r2SCAN+rVV10 predicts that a (10-1)-oriented surface of TiTe3 (titanium tritelluride) in P21/m, No. 11 has a workfunction of 4.59 eV.
r2SCAN meta-GGA gives CrTa2B2(201) in P4/mbm, No. 127 (no spin) a workfunction of 4.59 eV.